With PBEsol, we obtain for Mg3P2O8 in R-3m a mean electronic relative permittivity of 3.028, a long-wavelength refractive index (mean over directions) of 1.740 and a birefringence (extraordinary less ordinary index) of -0.012. In the lab, Mg3P2O8 (farringtonite, P21/c) shows a refractive index of 1.544 (at 589 nm, middle principal value).
With r2SCAN, we obtain for a neutral missing Co atom (v_Co) (next to 9 Co and 3 Fe) in FeCo2Ni in P3m1 (36-atom cell) a density of states within about 0.4 eV of the Fermi level of 0.779 states/eV per atom, a spin polarisation near the Fermi level of -63.33 %, a net spin moment of the cell of 60.76 μB and a largest spin moment on one atom of 2.840 μB.
Calculations on a sheet of CrSBr in Pmmn (1 layer) with HSE06 yield a net magnetic moment of 1.00 μB/atom.
With r2SCAN+D4, we obtain for a sheet of MgAl2S4 in R-3m (2 layers) a hole mass (harmonic mean over directions) of 0.678 m_e.